Task: estimate the HISS result for Sn3Ge2Si7 (Cm) (remark: doubtful: the average over energy may be far from the value at the Fermi level itself, and can even change the other way).
Answer: density of states within about 0.4 eV of the Fermi level 0.020 states/eV per atom